{"compound": "K2NiPd2O6", "space_group": "C2/m, No. 12", "method": "r²SCAN+U", "me* at 17° from [10−1] [m0]": 1.4, "me* along b [m0]": 2.1, "me* at 7° from [101] [m0]": 7.9}
{"compound": "IrSbSe", "space_group": "P21/c", "method": "DFT (r2SCAN)", "me* along b [m0]": 0.42, "effective electron mass along a* [m0]": 0.57, "me*[001] [m0]": 0.95}
{"compound": "Rb2WCl4F2", "space_group": "C2/m, No. 12", "method": "r²SCAN+U+rVV10", "V/N [Å³/atom]": 23.8}
{"compound": "Hf4Ag3Au", "space_group": "P4mm", "method": "DFT (r2SCAN)", "Hf 5d contribution to N(EF) in states per eV per Hf atom": 0.59, "Ag 4d contribution to N(EF) in states per eV per Ag atom": 0.027, "Au 5d contribution to N(EF) in states per eV per Au atom": 0.041}
{"compound": "ZrIrZn11", "space_group": "C2/m, No. 12", "method": "DFT (r2SCAN)", "unscreened plasma energy of the conduction electrons [eV]": 4.08, "smallest principal Drude plasma energy ħω_p [eV]": 3.74, "lowest plasmon energy [eV]": 13.83, "localized surface plasmon resonance quality factor −ε1/ε2 at 633 nm": 0.15, "total solar absorptance of an opaque surface [%]": 38, "luminous transmittance T_lum for a 10 nm thin film [%]": 25}
{"compound": "VMnFeCo", "space_group": "F-43m", "method": "DFT (r2SCAN)", "local magnetic moment on V [μB]": -1.94, "local magnetic moment on Mn [μB]": 3.10, "local magnetic moment on Fe [μB]": 2.82, "local magnetic moment on Co [μB]": 1.68}
{"compound": "Sc6Ru5Sn", "space_group": "Immm, No. 71", "system": "99Ru Mössbauer resonance", "method": "DFT (r2SCAN)", "⟨δ⟩ relative to Ru metal [mm/s]": -0.14}
{"compound": "Tl3MgNi2F9", "space_group": "P-3m1, No. 164", "method": "r²SCAN+U", "Neel temperature [K]": 49, "magnetic transition temperature from mean-field theory (MFT) [K]": 110, "Weiss temperature θW [K]": -116, "spin-wave bandwidth [meV]": 28, "largest spin-wave velocity [km s⁻¹]": 10, "minimum magnon velocity v_min [km s⁻¹]": 3.0}